First-principles data

formula & symmetry & case & functional & lattice parameter a [Å] & lattice constant b [Å] & c [Å] & density [g/cc] & ⟨d$_{NN}$⟩ [Å] & smallest first-neighbour distance of nitrogen [Å] \\
\hline
MgZnSi$_2$N$_4$ & #7 & at a pressure of 20 GPa & PBEsol & 4.867 & 5.095 & 7.860 & 4.374 & 1.774 & 1.701 \\